Computed values

SrNi₄Sn₂ (space group I4/mcm) was studied in DFT (r2SCAN), where its net moment equals 0.0 μB/atom. Zr₂N₂Se (space group P6₃/mmc) was studied in DFT (r2SCAN), where its net moment equals 0.0 μB/atom. LiCaMgSiN₃ (space group C2/m) was studied in DFT (r2SCAN), where its net moment equals 0.0 μB/atom. Within DFT (r2SCAN), Ba₃Rh₇B₂ (space group R3̄m) is found to have a net moment of 0.0 μB/atom.